At the r2SCAN+rVV10 level, an SnS-type monolayer of PbSnSSe (Sn and Se above, Pb and S below) (uniform polarization reversal at fixed lattice) (remark: not checked against measurements) shows a switching barrier of 4.42 meV per 4-atom cell. At the DFT (PBEsol) level, an SnS-type monolayer of SnGeS$_2$ (Ge and S above, Sn and S below) (uniform polarization reversal at fixed lattice) (remark: not checked against measurements) shows a switching barrier of 76.16 meV per 4-atom cell. According to RPA@PBEsol on r2SCAN+rVV10 geometries, an SnS-type monolayer of SnTe (at +2% strain along the zigzag axis with the other axis held, uniform polarization reversal at fixed lattice) (remark: not checked against measurements; rough at this method's coarser settings; not at this method's own saddle) has a switching barrier of 7.17 meV per 4-atom cell. According to DFT (LDA), an SnS-type monolayer of PbSnS$_2$ (Sn and S above, Pb and S below) (uniform polarization reversal at fixed lattice) (remark: not checked against measurements) has a switching barrier of 1.00 meV per 4-atom cell.